{"compound": "Be2Zn4SeTe5", "space_group": "Cm", "system": "Li_Zn defect (site 4 of 4), 1 in 12", "method": "DFT-PBEsol", "substitution energy [eV]": -0.22}
{"compound": "SrPt2Cd4", "space_group": "P42/mnm", "system": "Ir_Pt defect, 1 in 8", "method": "DFT-r2SCAN", "substitution energy [eV]": 1.43}
{"compound": "stannite-type Cu2HgSnSe4", "system": "Ti_Cu defect, 1 in 8", "method": "DFT-HSE06", "remark": "doubtful: it includes the strain energy of another functional's geometry", "substitution energy [eV]": 0.21}
{"compound": "Ti3Sn", "space_group": "Pm-3m", "system": "Li_Sn defect, 1 in 8", "method": "DFT-r2SCAN", "substitution energy [eV]": 2.40}
{"compound": "LaSc2Rh9", "space_group": "C2/m", "system": "Co_Rh defect (12-fold site), 1 in 27", "method": "DFT-r2SCAN", "remark": "doubtful: it includes the strain energy of another functional's geometry", "substitution energy [eV]": 0.43}
{"compound": "Y6AuAg5", "space_group": "P2/m", "system": "Ca_Y defect (14-fold site), 1 in 12", "method": "MACE-MPA-0 (machine-learned potential)", "substitution energy [eV]": 0.02}
{"compound": "Mg4LaY", "space_group": "F-43m", "system": "Ca substituting for Y, 1 in 8", "method": "MS0", "remark": "doubtful: it includes the strain energy of another functional's geometry", "substitution energy [eV]": -0.03}
{"compound": "Ca3PtZn8", "space_group": "R-3m", "system": "Ag_Zn defect (6-fold site), 1 in 32", "method": "DFT-r2SCAN", "substitution energy [eV]": 0.13}
{"compound": "Hf5TiC3N3", "space_group": "P3m1", "system": "O_C defect (site 1 of 3), 1 in 9", "method": "DFT-r2SCAN", "substitution energy [eV]": -3.65}
{"compound": "In2GaAlP4", "space_group": "Amm2", "system": "S_P defect (next to 2 Ga and 2 In), 1 in 24", "method": "DFT-r2SCAN", "remark": "doubtful", "substitution energy [eV]": 0.40}
{"compound": "ordered SiS1.5Se0.5", "space_group": "Cm", "system": "Cl_S defect (site 2 of 3), 1 in 24", "method": "r2SCAN+D3(BJ)", "substitution energy [eV]": 1.77}
{"compound": "Nb3In", "space_group": "Pm-3n", "system": "Mo substituting for Nb, 1 in 24", "method": "DFT-HSE06", "remark": "doubtful: it includes the strain energy of another functional's geometry", "substitution energy [eV]": 0.07}
{"compound": "Cr6GaAs", "space_group": "Pm-3", "system": "Hg_Ga defect, 1 in 4", "method": "PET-OMat-S (machine-learned potential)", "substitution energy [eV]": 2.91}
{"compound": "L12 TiPt3", "space_group": "Pm-3m", "system": "Re_Pt defect, 1 in 24", "method": "DFT-r2SCAN", "remark": "doubtful", "substitution energy [eV]": 0.82}
{"compound": "face-centered cubic Ni", "system": "substitutional vanadium, 1 in 27", "method": "DFT-PBEsol", "substitution energy [eV]": -1.02}
{"compound": "LaPt4Zn", "space_group": "F-43m", "system": "Cu_Pt defect, 1 in 16", "method": "DFT-PBEsol", "substitution energy [eV]": 0.46}
{"compound": "Mg2AgGeTe4", "space_group": "I-42m", "system": "Sb substituting for Ge, 1 in 5", "method": "r2SCAN+SOC", "remark": "doubtful: it includes the strain energy of another functional's geometry", "substitution energy [eV]": 0.15}
{"compound": "karrooite (MgTi2O5)", "space_group": "Cmcm", "system": "C_O defect (next to 2 Mg and 2 Ti), 1 in 30", "method": "DFT-PBEsol", "substitution energy [eV]": 9.26}
{"compound": "MgRh2In", "space_group": "Fm-3m", "system": "Pt substituting for Rh, 1 in 16", "method": "DFT-r2SCAN", "substitution energy [eV]": -0.50}
{"compound": "Ruddlesden-Popper Ba2ZrO4", "system": "Hf_Ba defect, 1 in 10", "method": "PET-OMat-S (machine-learned potential)", "substitution energy [eV]": 2.33}
{"compound": "KNaC2", "space_group": "Pnma", "system": "Cs substituting for K, 1 in 8", "method": "PBEsol+D3(BJ)", "remark": "doubtful: it includes the strain energy of another functional's geometry", "substitution energy [eV]": 0.27}
{"compound": "Zr2Al3", "space_group": "Fdd2", "system": "Ti_Zr defect, 1 in 12", "method": "PET-MAD-S 1.6 (machine-learned potential)", "substitution energy [eV]": 0.59}
{"compound": "Y4BiAs2Se", "space_group": "P2/m", "system": "Zr_Y defect (next to 3 As, 2 Bi and 1 Se), 1 in 16", "method": "DFT-PBEsol", "substitution energy [eV]": 1.21}
{"compound": "Y6As2PS3", "space_group": "P-1", "system": "Br_S defect (site 2 of 2), 1 in 9", "method": "PET-MAD-S 1.6 (machine-learned potential)", "substitution energy [eV]": 1.89}
{"compound": "Sc2InAlN4", "space_group": "Cmmm", "system": "Mg substituting for Al, 1 in 6", "method": "DFT-HSE06", "substitution energy [eV]": 1.98}
{"compound": "Mg2OS", "space_group": "Pmmn", "system": "As_S defect, 1 in 8", "method": "DFT-HSE06", "substitution energy [eV]": 3.37}
{"compound": "Hf7C3", "space_group": "R-3m", "system": "Nb_Hf defect (site 2 of 4), 1 in 28", "method": "DFT-r2SCAN", "substitution energy [eV]": 0.46}
{"compound": "PtCoO2", "space_group": "R-3m", "system": "Si_Co defect, 1 in 7", "method": "DFT-HSE06", "remark": "doubtful: it includes the strain energy of another functional's geometry", "substitution energy [eV]": -2.40}
{"compound": "Li2CuAsS4", "space_group": "I-42m", "system": "Ni substituting for Li, 1 in 8", "method": "DFT (LDA)", "remark": "doubtful: it includes the strain energy of another functional's geometry", "substitution energy [eV]": 1.82}
{"compound": "ordered Ba0.5Sr0.25Ca0.25", "space_group": "P4mm", "system": "Cs_Ba defect (next to 8 Ba, 4 Ca and 2 Sr), 1 in 16", "method": "BLYP", "remark": "doubtful: it includes the strain energy of another functional's geometry", "substitution energy [eV]": 0.65}
{"compound": "Zn3SbI3", "space_group": "Pm", "system": "Bi_Sb defect, 1 in 4", "method": "DFT-PBEsol", "substitution energy [eV]": 0.51}
{"compound": "Ti5Se4", "space_group": "I4/m", "system": "Zr_Ti defect (7-fold site), 1 in 15", "method": "optB88-vdW", "remark": "doubtful: it includes the strain energy of another functional's geometry", "substitution energy [eV]": -0.01}